Computed values

Compound	Case	Functional	Remark	k_B T² d ln k/dT for the reaction from the adsorbed state at 400 °C [eV]	log10 of the forward prefactor in s⁻¹ at 400 °C, with the adsorbed state as the initial state	log10 of the rate constant from the adsorbed state in s⁻¹ at 400 °C	log10(k_rev/s⁻¹) at 400 °C	log10 of forward reaction events per site per second at 400 °C, disregarding the reverse reaction
bare (100) face of TiN	reaction Si2Cl6 → Si(SiCl3)Cl2* + Cl* at a full inhibitor layer of aniline (bound by aniline → C6H6N* + ½ H2; 4.5 per nm²), less one molecule per cell,, A = 1.78 nm², P = 10 Pa	transition-state theory on r2SCAN+rVV10	not checked against measurements; from a constrained structure, not a true saddle; the top may be a constrained point on the way into the layer; with estimated vibrations	0.80	12.2	6.2	0.6	-3.6